## N on O's site in amorphous InGaZnO4 of low density (5.24 g/cm³), at an O site originally bonded to Zn at 2.02 Å, Zn at 2.04 Å, In at 2.22 Å, In at 2.23 Å
DFT-HSE06 results
remark: a learned potential made the glass; not checked against measurements, and a related check on crystals missed; one site in one model; includes a lasting rearrangement of the glass
transition level above valence band (+1/-1): 1.57 eV